stishovite (silica), F substitutional on O (F_O), with 25% fluorine by GGA-PBE -> average of the 3 shortest interatomic distances from the doping site 2.296 Å
monoclinic ordered Ge0.75Si0.25O2 in P2/m, Cl substitutional on O (Cl_O) (site 4 of 4), with 12.5% chlorine by r²SCAN -> average of the 3 shortest interatomic distances from the doping site 2.562 Å, volumetric strain based on volume per atom 27.89 %